First-principles data

Compound	Space group	Functional	Volume [Å³ per atom]
Ni₂V₂TeSeBr₄	P3m1, trigonal	r²SCAN	24.7
PN₂H (phospham)	P2₁2₁2₁, orthorhombic	r²SCAN+rVV10	9.5